{"compound": "Y8Pt3Te4S", "space_group": "R-3m, no. 166", "method": "r²SCAN+rVV10", "distance between the nearest yttrium and platinum atoms [angstrom]": 2.82, "distance between the nearest yttrium and sulfur atoms [angstrom]": 2.87, "distance between the nearest yttrium and tellurium atoms [angstrom]": 3.11}